Calculated properties

near-interfacial O_i defect in an a-ZrO2/a-Al2O3 stack (charge-dependent bonding (0: 2 Al + 1 O, -2: 4 Al), 5.5 Å within a-Al2O3 from interface 1) was studied in HSE (remark: one site in one model; a metastable level; includes a wider rearrangement of the stack; not converged with the cell's size; this method missed its lab check), where its thermodynamic charge-state transition energy (0/-1) measured from the valence band top of amorphous ZrO2 equals 1.79 eV, its conduction band minimum of amorphous ZrO2 minus the (0/-1) charge transition level equals 3.28 eV, its thermodynamic charge-state transition energy (0/-1) measured from the valence band top of amorphous Al2O3 equals 1.65 eV and its conduction band minimum of amorphous Al2O3 minus the (0/-1) charge transition level equals 3.79 eV.